Cu3Ba (space group No. 194); r2SCAN; average Bader volume of Ba: 29.7 Å3; average Bader volume of Cu: 18.5 Å3
GaCaSr2 (space group No. 123); r2SCAN; CIE L*: 83; CIELAB red-green coordinate a*: 3; b* coordinate in CIELAB colour space: 13; CIELAB chroma C*: 13
CsI2 (space group No. 12); r2SCAN+rVV10; ΔEf: -1.19 eV per atom
Sn4Y (space group No. 74); r2SCAN; shortest Sn–Sn bond length: 3.10 Å; shortest Y–Sn bond length: 3.22 Å
TiTeSe4 (space group No. 10); r2SCAN+rVV10; B/G ratio: 1.52; longitudinal sound velocity vL: 3.42 km/s; transverse sound velocity: 2.03 km/s; mean sound velocity vm: 2.24 km/s; Debye temperature: 228 K; κ_min: 0.48 W/mK
M'-LuTaO4 (space group P2/c); HSE06; calculated bandgap energy: 5.79 eV
C14H10ClN3O3S (space group No. 2); r2SCAN + SOC; bandgap (r2SCAN, SOC included): 2.08 eV
FePdCl5 (space group C2/c); r2SCAN+U+rVV10 shifted to the HSE06 gap; calculated E_onset − Eg: 0.19 eV; photon energy hν at the 10 per micron onset of direct absorption: 2.84 eV; coefficient of direct absorption for 589 nm light: 0.0087 per μm; limiting efficiency of a 0.5-micrometre-thick solar cell based on the direct absorption spectrum: 16.3 %